With r2SCAN+rVV10, we obtain for a surface Al atom (bonded to 9 Al, and to O of the adsorbate; 0.2 Å above the adsorbate-free surface's top heavy atom) beside the adsorbed product of the step MoO2Cl2 → MoO2Cl* + Cl* on bare Al(111) (coverage 0.91 per nm²) (remark: not fully relaxed in its magnetic state; the product may have lower forms) a shortest Al–Al bond length of 2.75 Å, a max. Al-Al bond distance of 3.02 Å and a distance from surface Al to the bonded O atom of the adsorbate of 1.82 Å.